{"compound": "Fe2NiZnC", "space_group": "P4/mmm", "system": "spins parallel", "method": "r²SCAN", "density of states within about 0.4 eV of the Fermi level [states/eV per atom]": 0.561, "spin polarisation near the Fermi level [%]": -44.03, "largest spin moment on one atom [μB]": 2.334}
{"compound": "MnCo2Al", "space_group": "Fm-3m", "system": "+1.5% biaxial strain in the (001) plane", "method": "GGA-PBEsol", "orbital moment of the most magnetic element [μB]": 0.015, "energy relative to the unstrained cell [meV/atom]": 4.305, "mean in-plane stress, positive in tension [GPa]": 4.104}
{"compound": "Cr13CoIr2", "space_group": "P4/mmm", "method": "GGA-PBEsol", "remark": "doubtful; without LO-TO splitting", "top optical phonon [cm⁻¹]": 343}
{"compound": "CsRbAgBi", "space_group": "P21/m", "method": "r²SCAN", "shear modulus (Hill average) [GPa]": 6.13, "Young's modulus (Hill average) [GPa]": 16.15, "Poisson's ratio (Hill average)": 0.318, "longitudinal speed of sound in a polycrystal [km/s]": 2.083, "transverse speed of sound in a polycrystal [km/s]": 1.077}